{"compound": "rock-salt PbSe", "space_group": "Fm-3m", "system": "-3.6% uniaxial strain along [111], other dimensions held", "method": "N12", "lowest ω_opt(Γ) (< 0 if imaginary) [1/cm]": 35.86}
{"compound": "Pd-Al compound Pd3Al", "space_group": "I4/mcm, tetragonal", "method": "DFT-PBEsol", "volume [Å3/atom]": 14.3}